Hf1 Zn1 Zr4 (P4/mmm, #123) was studied in WC, where its density of states within about 0.2 eV of the Fermi level equals 1.321 states/eV per atom.
Within DFT-HSE06, Al4 Hf1 Ir5 (P4/mmm, #123) is found to have a density of states within about 0.2 eV of the Fermi level of 0.138 states/eV per atom.
Within AM05, As2 Be1 P2 Pb2 Zn1 (P1, #1) is found to have a density of states within about 0.2 eV of the Fermi level of 0.032 states/eV per atom.
Cu1 Pd1 (P3m1, #156) was studied in rev-vdW-DF2, where its density of states within about 0.2 eV of the Fermi level equals 0.623 states/eV per atom and its mean Fermi velocity equals 5.036 10⁵ m/s.
Within r²SCAN+SOC, Al5 Ru3 (P4mm, #99) is found to have a density of states within about 0.2 eV of the Fermi level of 0.562 states/eV per atom.
Within DFT-PBEsol, Nb3 V1 (Cmcm, #63) is found to have a density of states within about 0.2 eV of the Fermi level of 1.477 states/eV per atom, a shear modulus (Hill average) of 24.40 GPa, a Young's modulus (Hill average) of 70.08 GPa, a Poisson's ratio (Hill average) of 0.436, a longitudinal speed of sound in a polycrystal of 5.079 km/s and a transverse speed of sound in a polycrystal of 1.711 km/s.
As1 Cu1 Se1 Si1 (R3m, #160) (at the lattice parameters of CuSiAsS) was studied in DFT-PBEsol, where its density of states within about 0.2 eV of the Fermi level equals 0.126 states/eV per atom.
Within DFT-HSE06, N3 Zr4 (Cmmm, #65) is found to have a density of states within about 0.2 eV of the Fermi level of 0.316 states/eV per atom.
Within DFT-r2SCAN, Ni3 Zn1 (Pm-3m, #221) (at the lattice parameters of Ni3Al) is found to have a density of states within about 0.2 eV of the Fermi level of 0.667 states/eV per atom, a mean Fermi velocity of 3.456 10⁵ m/s, a spin polarisation near the Fermi level of -59.12 % and a largest spin moment on one atom of 0.522 μB.
Ga1 Ni2 Y2 (Immm, #71) was studied in optB86b-vdW, where its density of states within about 0.2 eV of the Fermi level equals 0.718 states/eV per atom.
Within HSE12+SOC, half-Heusler MgCuSb is found to have a density of states within about 0.2 eV of the Fermi level of 0.071 states/eV per atom.
Within r²SCAN+SOC, Cu1 Ru3 (Pmmm, #47) is found to have a density of states within about 0.2 eV of the Fermi level of 1.037 states/eV per atom and a mean Fermi velocity of 3.678 10⁵ m/s.